Calculated properties

Q: What does harmonic transition-state theory on rev-vdW-DF2 give for the reaction Ta(NH3)F5* → Ta(NH2)F5* + H* on N-terminated ε-TaN(10-11) (remark: this method missed its lab check on barriers; a bond is so stretched that an adsorbate may be little more than its pieces; the barrier may be far too high, as the path may not begin at the reactant's lowest pose)?
A: The log10 of the backward rate constant in s⁻¹ (300 °C, per site at unit coverages) is -4.6.

Q: What does harmonic transition-state theory on r²SCAN+rVV10//rev-vdW-DF2 give for the conversion of Si₂H₆* and Cl* to SiH₃SiH₂* and HCl* on the Si-terminated (210) facet of TiSi (unit cell with b < c < a) (remark: the same calculation in rev-vdW-DF2 missed its lab check on barriers; the barrier may be too low, as DFT didn't follow the whole path; the barrier may be far too high, as the path may not begin at the reactant's lowest pose)?
A: The log10 of the backward rate constant in s⁻¹ (300 °C, per site at unit coverages) is 1.4.

Task: estimate the harmonic transition-state theory on rev-vdW-DF2 result for the step in which adsorbed TaCl₅ and adsorbed AlH₂ react to give adsorbed TaCl₄ and adsorbed AlH₂Cl on Al-terminated Al₃Ta(110) (remark: this method missed its lab check on barriers; the program warned about an electronic state).
Answer: log10 of the backward rate constant in s⁻¹ (300 °C, per site at unit coverages) -1.2

Q: What does harmonic transition-state theory on optB88-vdW//rev-vdW-DF2 give for SiH₃OC(CH₃)(CHC(CH₃)(O))_ad → SiH₂OC(CH₃)(CHC(CH₃)(O))_ad + H_ad on RuSi(110) (CsCl prototype, Ru/Si termination) (remark: the same calculation in rev-vdW-DF2 missed its lab check on barriers; it probably has a faster way to split)?
A: The log10 of the backward rate constant in s⁻¹ (300 °C, per site at unit coverages) is 10.1 and the log10 of the reaction probability per collision from the gas (300 °C) is 0.0.

Q: What does harmonic transition-state theory on rev-vdW-DF2 give for SiClI* → SiCl* + I* on the Si-terminated tetragonal MoSi₂(112) surface (remark: this method missed its lab check on barriers; the surface itself rearranges)?
A: The log10 of the backward rate constant in s⁻¹ (300 °C, per site at unit coverages) is 9.1.

Task: estimate the harmonic transition-state theory on RPBE//rev-vdW-DF2 result for the reaction Ru(PF3)5* → Ru(PF3)4* + PF3* on Ru(0001) precovered with 7.5 O per nm² (1.59 nm² cell) (remark: an adsorbed state may be short-lived).
Answer: log10 of the backward rate constant in s⁻¹ (300 °C, per site at unit coverages) 3.1

Q: What does harmonic transition-state theory on RPBE//rev-vdW-DF2 give for the reaction CuI* + Al* → AlI* + Cu* on Al-terminated θ-CuAl2(001) (remark: the surface itself rearranges; the saddle is only one stage's, and another may be higher; DFT didn't follow the whole path)?
A: The log10 of the backward rate constant in s⁻¹ (300 °C, per site at unit coverages) is 13.1.

Q: What does harmonic transition-state theory on RPBE//rev-vdW-DF2 give for the reaction SiH2F* → SiHF* + H* on Rh(211)?
A: The log10 of the backward rate constant in s⁻¹ (300 °C, per site at unit coverages) is 8.4.

Q: What does harmonic transition-state theory on rev-vdW-DF2 give for the reaction Al(MeCp)I* → AlI* + (MeCp)* on Al/Sc-terminated Al3Sc(111) (remark: this method missed its lab check on barriers)?
A: The log10 of the backward rate constant in s⁻¹ (300 °C, per site at unit coverages) is 7.0.

Task: estimate the harmonic transition-state theory on rev-vdW-DF2 result for Al(CH₃)₃F* → Al(CH₃)₂F* + CH₃* on Al/Ir-terminated IrAl(110) (remark: this method missed its lab check on barriers; no saddle was found on the path).
Answer: log10 of the backward rate constant in s⁻¹ (300 °C, per site at unit coverages) 7.5

Task: estimate the harmonic transition-state theory on r²SCAN+rVV10//rev-vdW-DF2 result for NiF₂(a) → NiF(a) + F(a) on NiSi(111)-Ni/Si (remark: the same calculation in rev-vdW-DF2 missed its lab check on barriers; a bond is so stretched that an adsorbate may be little more than its pieces; the saddle has no imaginary mode on a rigid slab; the surface itself rearranges; the barrier may be too low, as DFT didn't follow the whole path).
Answer: log10 of the backward rate constant in s⁻¹ (300 °C, per site at unit coverages) 0.4

Task: estimate the harmonic transition-state theory on optB88-vdW//rev-vdW-DF2 result for H abstraction from adsorbed SiH₃OC(CH₃)(CHC(CH₃)(O)), giving SiH₂OC(CH₃)(CHC(CH₃)(O))* + H*, on Si-terminated CoSi₂(111) (remark: the same calculation in rev-vdW-DF2 missed its lab check on barriers; the saddle is mainly another motion than the bond's breaking).
Answer: log10 of the backward rate constant in s⁻¹ (300 °C, per site at unit coverages) 3.2 and log10 of the reaction probability per collision from the gas (300 °C) 0.0

Task: estimate the harmonic transition-state theory on rev-vdW-DF2 result for SiH₂F* → SiHF* + H* on the Si-terminated tetragonal WSi₂(112) surface (remark: this method missed its lab check on barriers; the surface itself rearranges).
Answer: log10 of the backward rate constant in s⁻¹ (300 °C, per site at unit coverages) 5.0

Task: estimate the harmonic transition-state theory on RPBE//rev-vdW-DF2 result for the reaction MoO(NH3)* → MoO* + NH3* on Mo/N-terminated β-Mo2N(001) (remark: the program warned about an electronic state).
Answer: log10 of the backward rate constant in s⁻¹ (300 °C, per site at unit coverages) 5.3

Task: estimate the harmonic transition-state theory on optB88-vdW//rev-vdW-DF2 result for the reaction SiH3SiH2* → SiH3* + SiH2* on Sc/Si-terminated ScSi(010) (axes c < a < b) (remark: the same calculation in rev-vdW-DF2 missed its lab check on barriers; the program warned about an electronic state).
Answer: log10 of the backward rate constant in s⁻¹ (300 °C, per site at unit coverages) 5.0

Q: What does harmonic transition-state theory on r²SCAN+rVV10//rev-vdW-DF2 give for the reaction MoCp(CO)* → Mo(Cp)* + CO* on Mo(110) (remark: the same calculation in rev-vdW-DF2 missed its lab check on barriers)?
A: The log10 of the backward rate constant in s⁻¹ (300 °C, per site at unit coverages) is 7.9.

Q: What does harmonic transition-state theory on RPBE//rev-vdW-DF2 give for the reaction (Cp)* → cyclo[CCHCHCHCH]* + H* on Al/Ni-terminated NiAl(110) precovered with 12.8 Al per nm² (simulation cell of 0.94 nm² in the surface plane)?
A: The log10 of the backward rate constant in s⁻¹ (300 °C, per site at unit coverages) is 5.1.

Task: estimate the harmonic transition-state theory on r²SCAN+rVV10//rev-vdW-DF2 result for Al(C₂H₅)₃* + TiCl₄* -> Al(C₂H₅)₃Cl* + TiCl₃* on γ-TiAl(110) with Al termination (remark: the same calculation in rev-vdW-DF2 missed its lab check on barriers; the energy of spin polarization is rev-vdW-DF2's; the slab's lower magnetic state isn't used).
Answer: log10 of the backward rate constant in s⁻¹ (300 °C, per site at unit coverages) 6.5

Q: What does harmonic transition-state theory on RPBE//rev-vdW-DF2 give for the dissociation step Ti(CH₃)Cl₂(a) → TiCl₂(a) + CH₃(a) on the Si-terminated C49-TiSi₂(021) slab (bulk cell with a < c < b)?
A: The log10 of the backward rate constant in s⁻¹ (300 °C, per site at unit coverages) is 4.5.

Task: estimate the harmonic transition-state theory on RPBE//rev-vdW-DF2 result for the surface reaction CH₃OH* + O* ⟶ CH₃O* + OH* on the W(110) slab.
Answer: log10 of the backward rate constant in s⁻¹ (300 °C, per site at unit coverages) 9.9

Task: estimate the harmonic transition-state theory on RPBE//rev-vdW-DF2 result for the reaction Zn(Me-amd)(C2H5)* → Zn(Me-amd)* + C2H5* on Cu(111) (Me-amd: N,N'-dimethylacetamidinate) (remark: only an estimate, as no saddle converged; a reactant or product has no intact minimum).
Answer: log10 of the backward rate constant in s⁻¹ (300 °C, per site at unit coverages) 9.0

Q: What does harmonic transition-state theory on rev-vdW-DF2 give for the reaction Co(Cp)* → Co* + (Cp)* on Al/Co-terminated CoAl(110) (remark: this method missed its lab check on barriers; the program warned about an electronic state; a much lower path may exist; DFT didn't follow the whole path)?
A: The log10 of the backward rate constant in s⁻¹ (300 °C, per site at unit coverages) is 7.9.

Q: What does harmonic transition-state theory on RPBE//rev-vdW-DF2 give for the reaction SiI3N(C(CH3)(NCH(CH3)2))(CH(CH3)2)* → iPr-amd* + SiI3* on Ni-terminated δ-Ni2Si(100) (axes b < a < c) (iPr-amd: N,N'-diisopropylacetamidinate) (remark: the path may rise further; only an estimate, as no saddle converged; further bonds break past the saddle)?
A: The log10 of the backward rate constant in s⁻¹ (300 °C, per site at unit coverages) is -6.9 and the log10 of the reaction probability per collision from the gas (300 °C) is -13.5.

Task: estimate the harmonic transition-state theory on rev-vdW-DF2 result for the Langmuir–Hinshelwood step SiI(a) + H(a) → HI(a) + Si(a) on the Si-terminated (011) face of IrSi (cell edges ordered b < a < c) (remark: this method missed its lab check on barriers; no saddle, and the path may rise further).
Answer: log10 of the backward rate constant in s⁻¹ (300 °C, per site at unit coverages) 12.8